{"formula": "Sr(SH)2·2H2O", "sg": "C2/m, No. 12", "xc": "r2SCAN+rVV10", "mean Bader basin volume V_Bader of Sr [Å3]": 19.1, "mean Bader basin volume V_Bader of O [Å3]": 19.0, "mean Bader basin volume V_Bader of H [Å3]": 3.6, "mean Bader basin volume V_Bader of S [Å3]": 31.2}
{"formula": "VLiRb2Cl6", "sg": "C2/m, No. 12", "xc": "r2SCAN+U", "K_0 [GPa]": 22}